Task: estimate the SevenNet-0 (machine-learned potential) result for ordered Mg0.5Zn0.5Se in I-42d, #122.
Answer: lowest optical phonon frequency at Γ (imaginary shown as negative) 76.52 1/cm

Q: What does MACE-MPA-0 (machine-learned potential) give for SrSnZr2O6 in R3?
A: The lowest optical phonon frequency at Γ (imaginary shown as negative) is 106.3 1/cm.

Task: estimate the SevenNet-l3i5+D3(BJ) (machine-learned potential) result for C3H5AuFAs in P2_1/m, #11.
Answer: lowest optical phonon frequency at Γ (imaginary shown as negative) -116.1 1/cm

Q: What does SevenNet-l3i5 (machine-learned potential) give for Mo2Ga2C in P6_3/mmc, #194?
A: The lowest optical phonon frequency at Γ (imaginary shown as negative) is 17.97 1/cm.

Task: estimate the PET-OMat-S (machine-learned potential) result for TiV3Pb2Ge2 in P3m1.
Answer: lowest optical phonon frequency at Γ (imaginary shown as negative) 52.47 1/cm

Q: What does PET-OMat-S (machine-learned potential) give for LuNi2Si3 in I4/mmm, #139?
A: The lowest optical phonon frequency at Γ (imaginary shown as negative) is 76.34 1/cm.

Q: What does r²SCAN+D3(BJ) give for C14H9I in Pnma (at 6 GPa)?
A: The lowest optical phonon frequency at Γ (imaginary shown as negative) is 19.79 1/cm.

Q: What does PET-MAD-S 1.6 (machine-learned potential) give for Y2Mo2C3 in C2/m?
A: The lowest optical phonon frequency at Γ (imaginary shown as negative) is 124.9 1/cm.

Task: estimate the MACE-MPA-0 (machine-learned potential) result for Ti3V3MoMn in R-3, #148.
Answer: lowest optical phonon frequency at Γ (imaginary shown as negative) 99.95 1/cm

Q: What does DFT (r2SCAN) give for Pd2CuSn in P4/mmm, #123 (under 4 GPa)?
A: The lowest optical phonon frequency at Γ (imaginary shown as negative) is 102.5 1/cm.

Q: What does rVV10 give for C14N2H6SeS in P1?
A: The lowest optical phonon frequency at Γ (imaginary shown as negative) is 52.47 1/cm.

Task: estimate the SevenNet-0 (machine-learned potential) result for CuMn2InTe4 in I-42m, #121.
Answer: lowest optical phonon frequency at Γ (imaginary shown as negative) 46.90 1/cm

Task: estimate the PBEsol+D3(BJ) result for CdZnSe2 in P3m1.
Answer: lowest optical phonon frequency at Γ (imaginary shown as negative) 36.69 1/cm

Task: estimate the r²SCAN+D3(BJ) result for C12H10N2Te2 in P1.
Answer: lowest optical phonon frequency at Γ (imaginary shown as negative) 35.65 1/cm

Q: What does DFT-PBEsol give for MgLa3N in Pmmm, #47?
A: The lowest optical phonon frequency at Γ (imaginary shown as negative) is 68.36 1/cm.

Q: What does SevenNet-l3i5 (machine-learned potential) give for Ca2LaTaO6 in R-3, #148?
A: The lowest optical phonon frequency at Γ (imaginary shown as negative) is 110.2 1/cm.

Task: estimate the MACE-MPA-0 (machine-learned potential) result for BaLaNO in Pca2_1, #29 (remark: doubtful: it relaxed to a cell whose proportions differ from the given one's by over 8%).
Answer: lowest optical phonon frequency at Γ (imaginary shown as negative) 48.87 1/cm

Q: What does hybrid DFT (HSE06) give for SrCuO2 in Cmmm?
A: The lowest optical phonon frequency at Γ (imaginary shown as negative) is 91.86 1/cm.

Q: What does BEEF-vdW give for Li2GeCl4 in I4/mmm?
A: The lowest optical phonon frequency at Γ (imaginary shown as negative) is -234.0 1/cm.

Q: What does PET-OMat-S (machine-learned potential) give for Cr4Sn in I4/m, #87?
A: The lowest optical phonon frequency at Γ (imaginary shown as negative) is 155.4 1/cm.

Q: What does hybrid DFT (HSE06) give for Li7Pt2 in P-31m, #162?
A: The lowest optical phonon frequency at Γ (imaginary shown as negative) is 67.07 1/cm.

Q: What does PET-OMat-S+D3(BJ) (machine-learned potential) give for C6H2Br2N2O in P2_12_12_1, #19 (under 3 GPa)?
A: The lowest optical phonon frequency at Γ (imaginary shown as negative) is 18.18 1/cm.

Task: estimate the hybrid DFT (HSE06) result for Ru2PtAl4 in R-3m, #166.
Answer: lowest optical phonon frequency at Γ (imaginary shown as negative) 118.9 1/cm

Q: What does DFT-PBEsol give for Hf6ScGaN in P3m1, #156?
A: The lowest optical phonon frequency at Γ (imaginary shown as negative) is 42.14 1/cm.

Task: estimate the MACE-MPA-0 (machine-learned potential) result for MoAu3Te4 in P-43m, #215.
Answer: lowest optical phonon frequency at Γ (imaginary shown as negative) 17.68 1/cm

Q: What does MACE-MPA-0 (machine-learned potential) give for Zr3Co2Cu3 in P-62m, #189?
A: The lowest optical phonon frequency at Γ (imaginary shown as negative) is 106.0 1/cm.

Task: estimate the SevenNet-l3i5+D3(BJ) (machine-learned potential) result for Rb2MgCdF6 in Fm-3m.
Answer: lowest optical phonon frequency at Γ (imaginary shown as negative) 68.48 1/cm

Task: estimate the MACE-MPA-0 (machine-learned potential) result for TiV4 in Fmmm, #69.
Answer: lowest optical phonon frequency at Γ (imaginary shown as negative) 58.37 1/cm

Task: estimate the PET-OMat-S (machine-learned potential) result for ordered LaP0.8Sb0.2 in C2/m, #12.
Answer: lowest optical phonon frequency at Γ (imaginary shown as negative) 68.16 1/cm

Q: What does DFT-PBEsol give for BaZrN2 in R-3m, #166?
A: The lowest optical phonon frequency at Γ (imaginary shown as negative) is 36.77 1/cm.

Q: What does PET-OMAD-S (machine-learned potential) give for Li3MgIn4 in P-4m2, #115?
A: The lowest optical phonon frequency at Γ (imaginary shown as negative) is -67.01 1/cm.

Task: estimate the MACE-MPA-0 (machine-learned potential) result for IrCr2AsO8 in Cmmm, #65.
Answer: lowest optical phonon frequency at Γ (imaginary shown as negative) 113.0 1/cm